How well do first-principles methods describe margarite-2M1 (CaAl4Si2O10(OH)2)?

Density
- lab: 3 g/cm³ (margarite)
- lab: 3.03 g/cm³ (margarite)
- lab: 3.1 g/cm³ (margarite, specific gravity)
- calculated, DFT-r2SCAN: 3.08 g/cm³

Formation energy
- lab: -1489.8 kcal/mol, or -3.0764 eV/atom (formation enthalpy, margarite)
- lab: -6217.5 kJ/mol, or -3.0686 eV/atom (formation enthalpy, margarite, 298.15 K)
- calculated, DFT-r2SCAN: -2.961 eV/atom